{"formula": "Nb2WCN2 (010) surface", "sg": "Amm2", "case": "film thickness 17.7 Å", "xc": "PBEsol", "density of electronic states g(E) within roughly 0.2 eV on either side of the Fermi level [states/eV per atom]": 0.283}
{"formula": "B2 CoAl", "sg": "Pm-3m", "case": "(110) surface, 8.0 Å film", "xc": "PBEsol", "density of electronic states g(E) within roughly 0.2 eV on either side of the Fermi level [states/eV per atom]": 0.709}
{"formula": "ZrNb3 (100) surface", "sg": "Cmmm", "case": "film thickness 11.5 Å", "xc": "rev-vdW-DF2", "remark": "doubtful", "density of electronic states g(E) within roughly 0.2 eV on either side of the Fermi level [states/eV per atom]": 1.174}
{"formula": "Te (tellurium)", "sg": "Pm-3m", "case": "(001) surface plane, film thickness 9.6 Å", "xc": "PBE", "remark": "doubtful", "density of electronic states g(E) within roughly 0.2 eV on either side of the Fermi level [states/eV per atom]": 0.684}
{"formula": "FePd (iron palladium)", "sg": "R-3m", "case": "(11-20) surface plane, film thickness 6.8 Å", "xc": "r2SCAN", "density of electronic states g(E) within roughly 0.2 eV on either side of the Fermi level [states/eV per atom]": 0.803, "spin polarization near the Fermi level [%]": -57.95, "maximum local spin moment [μB]": 3.276}
{"formula": "In2PAs", "case": "(11-20)-oriented slab, approx. thickness: 10 Å, orientation: {110} (parent cubic basis)", "xc": "PBE", "density of electronic states g(E) within roughly 0.2 eV on either side of the Fermi level [states/eV per atom]": 0.545}
{"formula": "LaScTe (100) surface", "sg": "P4/nmm", "case": "film thickness 4.4 Å", "xc": "PBE", "density of electronic states g(E) within roughly 0.2 eV on either side of the Fermi level [states/eV per atom]": 1.672}
{"formula": "NbSn2Se6", "sg": "C2/m", "case": "isolated sheet, thickness of 2 layers", "xc": "PBE", "density of electronic states g(E) within roughly 0.2 eV on either side of the Fermi level [states/eV per atom]": 0.219}